{"formula": "amorphous InGaZnO₄ with 6.9 OH/nm²", "case": "band of the Ga-F stretch of F bonded to Ga and W (mixed with the Zn-O stretch of OH bonded to two Zn; one mode per cell) at the reacting site before the step O-H* + O-WF5* → (O)2WF4* + HF (earlier: WF6 binds at O-H and loses F as HF), 1.2 nm² per periodic cell", "xc": "DFT-PBEsol", "remark": "not checked against measurements; one small patch, and a learned potential made the glass; less sure, as it couples to atoms that were held", "infrared intensity (per cell, field normal to the surface) [km/mol]": 3.9}
{"formula": "hydrogen-terminated silicon (100)-(2×1) with one hydrogen atom at each end of every dimer", "case": "band of the antisymmetric deformation of CH3 bonded to N (the higher in wavenumber of 2 such; one mode per cell) at the reacting site after the step Si-H* + Hf(NEtMe)4 → Si-NEtMe* + HfH(NEtMe)3, 1.2 nm² per periodic cell", "xc": "r2SCAN+rVV10", "remark": "not checked against measurements; the product may have lower forms", "infrared intensity (per cell, field normal to the surface) [km/mol]": 0.0}
{"formula": "(2×2)-O/Ru(0001), 0.25 ML in hcp hollow sites", "case": "band of the antisymmetric deformation of CH3 bonded to Si (mixed with the antisymmetric deformation of CH3 bonded to N; umbrella of CH3 bonded to N; 7 modes per cell) at the reacting site after the step SiMe3(NMe2) → SiMe3* + NMe2*, 1.0 nm² per periodic cell", "xc": "rev-vdW-DF2", "remark": "not checked against measurements; the product may have lower forms", "infrared intensity (per cell, field normal to the surface) [km/mol]": 4.8}
{"formula": "(0001) face of beta-Si₃N₄ carrying 6.0 NH₂ sites and 6.0 NH sites per nm²", "case": "band of the umbrella of CH3 bonded to N (4 modes per cell) at the reacting site before the step N-Hf(NH2)(NMe2)2* + NH3 → N-Hf(NH2)2(NMe2)* + HNMe2 (earlier: Hf(NMe2)4 binds at N-H and loses NMe2 as HNMe2, then NH3 replaces the grafted group's NMe2 with NH2, releasing HNMe2), 1.5 nm² per periodic cell", "xc": "DFT-PBEsol", "remark": "not checked against measurements", "infrared intensity (per cell, field normal to the surface) [km/mol]": 2.3}
{"formula": "α-cristobalite SiO2(101) with 4.9 single silanols per nm²", "case": "band of the O-H stretch of OH bonded to Si (one mode per cell) at the reacting site after the step Hf-O-H* + ZrCl4 → Hf-O-ZrCl3* + HCl (earlier: HfCl4 binds at O-H and loses Cl as HCl, then H2O replaces the grafted group's Cl with OH, releasing HCl (three times)), 1.6 nm² cell", "xc": "DFT-PBEsol", "remark": "not checked against measurements; the product may have lower forms", "infrared intensity (per cell, field normal to the surface) [km/mol]": 1.0}
{"formula": "hexagonal La₂O₃(0001) hydroxylated to 10.0 OH groups per nm²", "case": "band of the Si-O stretch of O bonded to three La and Si (mixed with the symmetric La-O stretch of O bonded to three La and Si; one mode per cell) at the reacting site after the step O-H* + SiMe3(NMe2) → O-SiMe3* + HNMe2, 1.2 nm² per periodic cell", "xc": "DFT-PBEsol", "remark": "not checked against measurements; one of several forms of this termination; the product may have lower forms", "infrared intensity (per cell, field normal to the surface) [km/mol]": 170}
{"formula": "GaN(101̄0) fully covered with Ga–NH₂ and N–H groups (one adsorbate per top-layer Ga or N)", "case": "band of the antisymmetric N-H stretch of weakly hydrogen-bonded NH2 bonded to Ga (6 modes per cell), 1.0 nm² per periodic cell", "xc": "r2SCAN+rVV10", "remark": "not checked against measurements", "infrared intensity (per cell, field normal to the surface) [km/mol]": 0.4}
{"formula": "adsorbate-free Cu(111)", "case": "band of the antisymmetric C-H stretch of CH2 bonded to C and S (mixed with the antisymmetric C-H stretch of CH3 bonded to C; one mode per cell) at the reacting site after the step EtSH → SEt* + H* (EtSH dissociates at a bond to H), 0.9 nm² per periodic cell", "xc": "DFT-PBEsol", "remark": "not checked against measurements; the product may have lower forms", "infrared intensity (per cell, field normal to the surface) [km/mol]": 8.3}
{"formula": "HfO₂(1̄11) (monoclinic, hydroxylated, terminal OH 2.3/nm², bridging OH 2.3/nm²)", "case": "band of the torsion of OH bonded to Hf (mixed with the Hf-O stretch of OH bonded to Hf; motion of the slab's own bonds; 2 modes per cell) at the reacting site before the step O-H* + MoF6 → O-MoF5* + HF, 1.3 nm² per periodic cell", "xc": "rev-vdW-DF2", "remark": "not checked against measurements; other bonds also changed, which the equation doesn't show; less sure, as it couples to atoms that were held", "infrared intensity (per cell, field normal to the surface) [km/mol]": 38}
{"formula": "bare Al(111)", "case": "band of the bend of CH bonded to two C and Ru (the 5th highest in wavenumber of 6 such; 2 modes per cell) at the reacting site after the step RuCp2 → Ru(C5H5)* + C5H5*, 1.1 nm² cell", "xc": "r2SCAN+rVV10", "remark": "not checked against measurements; the product may have lower forms", "infrared intensity (per cell, field normal to the surface) [km/mol]": 0.2}
{"formula": "(0001) face of 4H-SiC with each surface silicon capped by a single hydrogen atom", "case": "band of the antisymmetric N-C stretch of CH3 bonded to N (mixed with the rock of CH3 bonded to N; 2 modes per cell) at the reacting site after the step Si-H* + Hf(NMe2)4 → Si-Hf(NMe2)3* + HNMe2, 1.0 nm² per periodic cell", "xc": "DFT-PBEsol", "remark": "not checked against measurements; the product may have lower forms; rough, from few k-points", "infrared intensity (per cell, summed over both in-plane directions) [km/mol]": 140}
{"formula": "bare Rh(111)", "case": "band of the torsion of CH3 bonded to two Rh (one mode per cell) at the reacting site after the step AlMe3 → AlMe2* + Me*, 1.0 nm² cell", "xc": "r2SCAN+rVV10", "remark": "not checked against measurements; the product may have lower forms", "infrared intensity (per cell, field normal to the surface) [km/mol]": 0.0}
{"formula": "(2×1)-reconstructed Ge(100) surface with each dimer capped by one OH and one H and all OH on the same side of the row", "case": "band of the C-C stretch of CH3 bonded to C (mixed with the rock of CH3 bonded to C; the 3rd highest in wavenumber of 3 such; one mode per cell) at the reacting site after the step O-H* + Hf(NEtMe)4 → O-Hf(NEtMe)3* + HNEtMe, 1.3 nm² per periodic cell", "xc": "r2SCAN+rVV10", "remark": "not checked against measurements; the product may have lower forms", "infrared intensity (per cell, field normal to the surface) [km/mol]": 15}
{"formula": "adsorbate-free Ag(111)", "case": "band of the antisymmetric C-H stretch of CH3 bonded to N (4 modes per cell) at the reacting site after the step SiMe3(NMe2) → SiMe3* + NMe2*, 1.2 nm² per periodic cell", "xc": "DFT-PBEsol", "remark": "not checked against measurements; the product may have lower forms", "infrared intensity (per cell, field normal to the surface) [km/mol]": 52}
{"formula": "TiN(111), with a full layer of O in the places of the next N, and H on one O in three", "case": "band of the antisymmetric Mo-O stretch of O bonded to Mo (one mode per cell) at the reacting site after the step O-H* + MoO2Cl2 → O-MoO2Cl* + HCl, 0.9 nm² cell", "xc": "DFT-PBEsol", "remark": "not checked against measurements; an idealized termination; the product may have lower forms", "infrared intensity (per cell, field normal to the surface) [km/mol]": 0.3}
{"formula": "bare Ir(111)", "case": "band of the antisymmetric deformation of CH3 bonded to C (4 modes per cell) at the reacting site before the step ZnEt* → Zn* + Et* (earlier: ZnEt2 dissociates at its bond to Et), 1.0 nm² cell", "xc": "rev-vdW-DF2", "remark": "not checked against measurements", "infrared intensity (per cell, field normal to the surface) [km/mol]": 1.7}
{"formula": "bare Mo(110)", "case": "band of the C-C stretch of C bonded to two C and two Mo (mixed with the bend of CH bonded to two C and two Mo; C-C stretch of CH bonded to two C and Mo; one mode per cell) at the reacting site after the step C5H5* → C5H4* + H* (earlier: Cp is adsorbed alone), 1.1 nm² cell", "xc": "DFT-PBEsol", "remark": "not checked against measurements; the product may have lower forms", "infrared intensity (per cell, field normal to the surface) [km/mol]": 0.0}
{"formula": "AlN(101̄0) fully covered with Al–NH₂ and N–H groups (one adsorbate per top-layer Al or N)", "case": "band of the Al-N stretch of NH2 bonded to Al (mixed with the motion of the slab's own bonds; rock of NH2 bonded to Al; 5 modes per cell) at the reacting site after the step N-H* + HfCl4 → N-HfCl3* + HCl, 0.9 nm² per periodic cell", "xc": "DFT-PBEsol", "remark": "not checked against measurements; the product may have lower forms; rough, from few k-points", "infrared intensity (per cell, summed over both in-plane directions) [km/mol]": 190}
{"formula": "hydroxylated (111) facet of bixbyite-structured Y₂O₃ with 3.1 bridged OH groups/nm²", "case": "band of the symmetric Mo-O stretch of O bonded to Mo and Y (one mode per cell) at the reacting site after the step O-H* + MoO2Cl2 → O-MoO2Cl* + HCl, 1.9 nm² per periodic cell", "xc": "DFT-PBEsol", "remark": "not checked against measurements; the product may have lower forms", "infrared intensity (per cell, field normal to the surface) [km/mol]": 75}
{"formula": "clean (010) surface of the β polymorph of Ga₂O₃", "case": "band of the rock of CH3 bonded to Si (mixed with the antisymmetric Si-C stretch of CH3 bonded to Si; the 2nd highest in wavenumber of 3 such; 2 modes per cell) at the reacting site after the step SiMe3(NMe2) → SiMe3* + NMe2*, 1.4 nm² per periodic cell", "xc": "DFT-PBEsol", "remark": "not checked against measurements; the product may have lower forms", "infrared intensity (per cell, field normal to the surface) [km/mol]": 4.0}
{"formula": "GaAs(110) fully covered with Ga–OH and As–H groups (one adsorbate per top-layer Ga or As)", "case": "band of the bend of OH bonded to Ga (the lower in wavenumber of 2 such; 2 modes per cell) at the reacting site after the step O-H* + MoO2Cl2 → O-MoO2Cl* + HCl, 1.4 nm² per periodic cell", "xc": "DFT-PBEsol", "remark": "not checked against measurements; the product may have lower forms", "infrared intensity (per cell, field normal to the surface) [km/mol]": 120}
{"formula": "hydroxylated MgO(111) with 13.1 bridging OH groups per nm²", "case": "band of the antisymmetric N-C stretch of CH3 bonded to N (3 modes per cell) at the reacting site after the step O-H* + Hf(NMe2)4 → O-Hf(NMe2)3* + HNMe2, 0.9 nm² per periodic cell", "xc": "r2SCAN+rVV10", "remark": "not checked against measurements; the product may have lower forms", "infrared intensity (per cell, field normal to the surface) [km/mol]": 7.2}
{"formula": "adsorbate-free W(110)", "case": "band of the Mo-C stretch of C bonded to Mo and O (mixed with the skeletal bend at C bonded to Mo and O; 2 modes per cell) at the reacting site after the step Mo(CO)6 → Mo(CO)5* + CO*, 1.1 nm² per periodic cell", "xc": "DFT-PBEsol", "remark": "not checked against measurements; the product may have lower forms", "infrared intensity (per cell, field normal to the surface) [km/mol]": 2.5}
{"formula": "amorphous Al₂O₃ with 7.2 OH/nm²", "case": "band of the bend of OH bonded to Al (mixed with the Al-O stretch of OH bonded to Al; motion of the slab's own bonds; the higher in wavenumber of 2 such; one mode per cell) at the reacting site before the step O-H* + HfCl4 → O-HfCl3* + HCl, 1.1 nm² per periodic cell", "xc": "DFT-PBEsol", "remark": "not checked against measurements; one small patch, and a learned potential made the glass; other bonds also changed, which the equation doesn't show; rough, from few k-points", "infrared intensity (per cell, summed over both in-plane directions) [km/mol]": 290}